Ti at the Hf position (Ti_Hf) in ordered Hf0.5Zr0.5O2 (P21) (an ordered alloy) was studied in r²SCAN (remark: this charge state isn't settled), where its Bader charge of the Ti atom (defect charge -4) equals 1.39 e.